Crystal; Space group; Functional; Density of states within about 0.2 eV of the Fermi level [states/eV per atom]
Au3Sb2; P-3m1, no. 164; hybrid DFT (HSE06); 0.343